Computed values

bare TiN(100), F atom (bonded to Ti of the surface; one of 4 alike) of reacted SF6 (split into F2S (with no bond to the surface) and 4 × F (on Ti)), coverage 0.86 per nm² by PBEsol ΔSCF on r2SCAN+rVV10 geometries (remark: not checked against measurements; other products may be lower) → core-level F 1s binding-energy shift (relative to F bonded to S in gaseous SF6, after adding the adsorbate-free surface's work function) -8.17 eV
the reaction CCHCH(O)CH2CC* → CCCH2CH(O)CC* + H* on W(110) by rev-vdW-DF2 (remark: this method missed its lab check) → activation barrier from the adsorbed reactant 0.87 eV
In-Ga-Zn oxide (amorphous, 5:1:3 metal atomic ratio), O atom (neighbours In at 2.06 Å (which has 6 O), In at 2.08 Å (5 O), In at 2.09 Å (5 O), In at 2.46 Å (6 O); 3.97 Å from the defect) at interstitial H (charge -1; as H on metal; nearest metals In at 1.8 Å, In at 2.1 Å, Zn at 2.3 Å, In at 3.2 Å and In at 3.3 Å) by HSE06 ΔSCF on r2SCAN geometries (remark: not checked against measurements; a learned potential made the glass; usually not the lowest form at this charge; includes a lasting rearrangement of the glass; without the cell's charged background, about 0.2 eV higher per unit of positive charge) → core-level O 1s binding-energy shift (relative to its element's mean in the defect-free film) -0.19 eV
clean Si(100)-p(2×2) with buckled dimers, B atom (in BCl2; bonded to 2 Cl, and to Si of the surface) of reacted BCl3 (split into BCl2 (on Si) and Cl (on Si)), adsorbate coverage of 0.85 per nm² by r2SCAN ΔSCF on r2SCAN+rVV10 geometries (remark: its lab check passed, but had no case like this; other products may be lower; less sure, as electrons probably drifted into a level that the hole pulls down) → core-level B 1s binding energy (from the vacuum level of the adsorbate-free surface, calibrated to one measured line) 196.08 eV
clean Cu(111), reaction CoCp2 → Co(C5H5)* + C5H5* (CoCp2 = bis(cyclopentadienyl)cobalt) at a full inhibitor layer of aniline (bound by aniline → C6H6N* + ½ H2; 5.4 per nm²), less one molecule per cell,, at a gas pressure of 10 Pa, in a 1.48 nm² simulation cell by transition-state theory on rev-vdW-DF2//r2SCAN+rVV10 (remark: not checked against measurements; a surface atom is drawn up, over an unknown barrier; from a constrained structure, not a true saddle; the final products' energy is unknown; with estimated vibrations) → log10 of the net rate per site in s⁻¹, ignoring competing reactions (150 °C) -41.1, log10 of the net rate per site in s⁻¹, ignoring competing reactions (250 °C) -33.2, log10 of the net rate per site in s⁻¹, ignoring competing reactions (350 °C) -27.8
GaP, gallium self-interstitial, ground-state configuration in each charge state by r²SCAN (remark: not checked against measurements) → isotropic principal value of the elastic dipole (positive if it expands the crystal) (charge +1, Fermi level at the valence band top) 10.5 eV
reaction Ir(C2H4)(Cp)* → Ir(C2H4)* + (Cp)* on Ir(111) by r2SCAN+rVV10//rev-vdW-DF2 (remark: the same calculation in rev-vdW-DF2 missed its lab check; the barrier may be far too high, as the path may not begin at the reactant's lowest pose; DFT didn't follow the whole path) → activation barrier from the adsorbed reactant 0.86 eV
twofold-coordinated N with a dangling bond (bonded to two Si) near the Si3N4/Si(001) interface, 1.6 Å into the amorphous Si3N4 from interface 2, total charge 0, reaction: N-H → bare N + H in a nearby bond by HISS + transition-state theory with a kT/h prefactor (remark: one path at one site in one model; the atom ends bonded to another, not bare; not checked against measurements) → log10 of the zero-point-corrected reverse rate per second (at 125 °C) -1.8, log10 of the zero-point-corrected reverse rate per second (at 400 °C) 4.5
freestanding HfO2 membrane with (100) faces and 12 cation layers, derived from the tetragonal P42/nmc polymorph, clean slab, indexed to a 3.6 × 3.6 × 5.2 Å bulk cell by r2SCAN on r2SCAN+rVV10 geometries (remark: not checked against measurements) → energy of the crystal that it was cut from relative to the bulk monoclinic (P21/c) phase 147.5 meV per cation
gas-phase ion-pair formation e⁻ + SiF2(SMe) → SiF(SMe)⁺ + F⁻ + e⁻ by CCSD(T)//ωB97X-D3(BJ) (remark: not checked against measurements) → thermochemical threshold energy at 0 K 10.32 eV
a-InGaZnO4, O atom (bonded to 1 In, 1 Ga and 1 Zn; 3.25 Å from the defect) at an O vacancy (charge +2; the missing O was bonded to 1 In, 1 Ga and 2 Zn; nearest metals Ga at 2.0 Å, Zn at 2.1 Å, Zn at 2.2 Å, In at 2.4 Å and Ga at 3.5 Å) by HSE06 on r2SCAN geometries (remark: such values missed their lab check; a learned potential made the glass) → quadrupole coupling C_Q of ¹⁷O 4.12 MHz
CHCHCHCCH adsorbate on the Si termination of hexagonal MoSi2(10-11) by rev-vdW-DF2 → shortest bond from adsorbate C to surface Si 1.87 Å, shortest bond from adsorbate C to surface Mo 2.36 Å, longest C-H bond length within the adsorbate 1.10 Å, longest C-C bond length within the adsorbate 1.53 Å
2H-MoSe2, rhenium-on-molybdenum substitution by DD-RSH-CAM (remark: spin-orbit coupling matters here, and is left out; less sure for a partly filled d or f shell; a charge may not be stable) → transition level above valence band (0/-1) 1.32 eV, transition level below conduction band (0/-1) 0.06 eV
Cl⁺ elimination from LaCl2⁺ in vacuum to yield LaCl by ωB97M-V//ωB97X-D3(BJ) (remark: not checked against measurements; a ground state's spin is unsure; spin-contaminated) → dissociation energy at 0 K 12.31 eV
atomic O adsorbed on β-Si3N4(0001) with 6.0 Si-H and 6.0 NH per nm², coverage 0.67 per nm², reacted: OH (with H from the surface, on Si) by rev-vdW-DF2//r2SCAN+rVV10 (remark: not checked against measurements; other products may be lower) → reactive adsorption energy from the gas (negative if exothermic) -6.63 eV
clean Ru(0001), reaction Hf(MeCp)2Me(OMe) → Hf(MeCp)2(OMe)* + Me* (Hf(MeCp)2Me(OMe) = methoxo(methyl)bis(methylcyclopentadienyl)hafnium) at a full inhibitor layer of 3-hexyne (bound by hexyne → C6H9* + ½ H2; 3.2 per nm²), less one molecule per cell,, slab cell with a surface area of 1.57 nm² by r2SCAN+rVV10 (remark: an unconfirmed saddle) → reacting Hf-C distance at the transition state 2.89 Å, reacting C-Ru distance at the transition state 2.32 Å
amorphous gallium-zinc oxide (1:2 Ga:Zn), O atom (neighbours Ga at 1.85 Å (which has 3 O), Ga at 1.92 Å (4 O), Ga at 1.94 Å (4 O); 2.56 Å from the defect) at an O vacancy (charge +1; the missing O was bonded to 1 Ga and 2 Zn; nearest metals Zn at 1.6 Å, Ga at 1.8 Å, Zn at 2.4 Å, Ga at 3.2 Å and Zn at 3.4 Å) by LAK on r2SCAN geometries (remark: a learned potential made the glass; this form is never the stable one in HSE06) → net s spin on the atom (in its PAW sphere) 0.006 electrons, net p spin on the atom (in its PAW sphere) 0.057 electrons
gaseous Mo((CH3)3CN)2Cl2 by PBE0-D3(BJ) → Mo-N distance (centre to ligand) 1.712 Å, Mo-Cl distance (centre to ligand) 2.289 Å, intrinsic atomic orbital charge on the central Mo 1.28 e, Bader charge on the central Mo 2.20 e
4H-SiC (P63mc), As on Si's site next to interstitial O, 4H polytype, charge +1, on the Si site with 4 C at 1.88 to 1.89 Å and the C site with 4 Si at 1.88 to 1.90 Å by r²SCAN (remark: such values missed their lab check) → initial-state C 1s binding-energy shift from the perfect crystal (one atom 1.0 Å from the defect's centre) 2.12 eV, initial-state C 1s binding-energy shift from the perfect crystal (one atom 2.3 Å from the defect's centre) 1.35 eV, initial-state Si 2p binding-energy shift from the perfect crystal (one atom 2.3 Å from the defect's centre) 0.53 eV, initial-state Si 2p binding-energy shift from the perfect crystal (one atom 2.5 Å from the defect's centre) 0.46 eV, initial-state C 1s binding-energy shift from the perfect crystal (one atom 2.6 Å from the defect's centre) 1.29 eV, initial-state Si 2p binding-energy shift from the perfect crystal (one atom 2.6 Å from the defect's centre) 0.25 eV
gaseous Si(OMe)4, name: tetramethoxysilane by binary-encounter-Bethe (BEB) theory on Hartree-Fock orbitals with an ωB97M-V threshold (remark: not checked against measurements) → total electron-impact ionization cross section at 12 eV 0.266 Å², total electron-impact ionization cross section at 15 eV 1.47 Å², total electron-impact ionization cross section at 20 eV 4.82 Å², total electron-impact ionization cross section at 30 eV 11.1 Å², total electron-impact ionization cross section at 50 eV 17.0 Å², total electron-impact ionization cross section at 70 eV 18.9 Å²
gaseous SiF(NMe2)2, name: bis(dimethylamido)fluorosilicon by ωB97X-D3(BJ) → Si-F distance 1.623 Å, shortest Si-N distance (center to ligand) 1.710 Å, longest Si-N distance (center to ligand) 1.717 Å, smallest F-Si-N angle 104 degrees, largest F-Si-N angle 114 degrees, N-Si-N angle 109 degrees
Cu-site Co at the symmetric tilt grain boundary with (112) boundary plane and [1-10] tilt axis in θ-CuAl2, Cu-site substitution at the site of greatest compression, GB area per solute 0.83 nm² by r²SCAN (remark: not checked against measurements) → segregation energy from a substitutional site in bulk CuAl2 (negative if bound) -0.35 eV
gas-phase oxidative addition MoCp(CO)(NO) + HCl → MoHCpCl(CO)(NO) by ωB97M-V//ωB97X-D3(BJ) (ωB97X-V for some structures) (remark: this method missed its lab check on transition metals' reaction enthalpies) → reaction enthalpy at 298 K -162.6 kJ/mol, Gibbs energy of reaction at 100 °C and 1 bar -107.0 kJ/mol, Gibbs energy of reaction at 200 °C and 1 bar -91.8 kJ/mol, Gibbs energy of reaction at 300 °C and 1 bar -76.6 kJ/mol, Gibbs energy of reaction at 400 °C and 1 bar -61.6 kJ/mol
gaseous ZrI, name: zirconium monoiodide by binary-encounter-Bethe (BEB) theory on Hartree-Fock orbitals with an ωB97M-V threshold (remark: not checked against measurements; Hartree-Fock's electronic state may differ from DFT's; a ground state's spin is unsure) → total electron-impact ionization cross section at 50 eV 12.0 Å², total electron-impact ionization cross section at 70 eV 11.5 Å², total electron-impact ionization cross section at 100 eV 10.4 Å², total electron-impact ionization cross section at 200 eV 7.55 Å², total electron-impact ionization cross section at 500 eV 4.16 Å², total electron-impact ionization cross section at 1000 eV 2.46 Å²